- ordered Zn₀.₅Cd₀.₅Se₂ (P2₁/c), shear strain of +6.75% between the [001] and [010] directions: CAM-B3LYP calculated band gap 4.24 eV
- FeCo₃Si₂ (C2/m): PBEsol+SOC calculated band gap 0.00 eV
- Ti₃V₃Ir₂ (R32): HSE calculated band gap 0.00 eV
- zinc monoselenide (R3m): GGA-PBEsol calculated band gap 1.25 eV; vs experiment: ZnSe (F-43m): band gap 2.6 eV (300 K)
- C4H10Se (P1), +0.5% biaxial strain in the (010) plane: TASK calculated band gap 5.05 eV
- Gd2S3-type yttrium sesquioxide: EV93 calculated band gap 3.13 eV; vs experiment: Y2O3 (Ia-3): band gap 5.6 eV (approximate value)
- C2H4S2 (Pna21): HSE06+D3 calculated band gap 3.16 eV
- BiAs3Se6 (P21/m): evGW0@r2SCAN calculated band gap 0.96 eV
- ordered Ba₁.₅Sr₀.₅NiSbO₆ (P4̄m2), same cell size and shape as Ba₃SrNi₂Bi₂O₁₂: HSE calculated band gap 0.00 eV
- P (R-3m), +2.4% uniaxial strain along [0001], other dimensions held: vdW-DF2 calculated band gap 2.70 eV; vs experiment: unstrained P (black phosphorus, Cmce): band gap 0.3 eV (direct)
- Zr2Ti2Si3GeTe4 (C2): HSEsol calculated band gap 0.00 eV
- MgSc2Ru (P4/mmm): HSE calculated band gap 0.00 eV
- ordered Zn₀.₅Hg₀.₅S₀.₅Se₀.₅ (P2/m): DFT-LDA calculated band gap 0.00 eV
- Ti₂FeRuCo₂Al₂ (P4̄m2): MS-B86bl calculated band gap 0.30 eV
- Ge₃Cl₈ (F4̄3c): evGW0@r2SCAN calculated band gap 6.63 eV
- Sc₄PdAg₂Ga (R3̄m): r²SCAN calculated band gap 0.00 eV
- ZnFe₂Se₄ (C2/m): HSE calculated band gap 0.00 eV
- Ag₂CoSiTe₄ (I4̄2m): HSE (remark: doubtful) calculated band gap 0.73 eV
- CdN₃ (P2₁/c), under an applied pressure of 4 GPa: r2SCAN+D3(BJ) calculated band gap 0.75 eV
- La2WO6 (Pmn21), -2.25% biaxial strain in the (001) plane: HISS calculated band gap 5.09 eV
- Ti6Ge2Pt (P-62m): SCAN calculated band gap 0.00 eV
- Ca₃MgS₄ (Cmmm): mBJ calculated band gap 3.53 eV
- CrIr3Ru2 (Amm2), -1.5% uniaxial strain along [010]: vdW-DF-cx calculated band gap 0.00 eV
- ScSe₃ (Cmcm), uniaxial strain ∥ [010]: +2.4%: r2SCAN+D3(BJ) calculated band gap 0.00 eV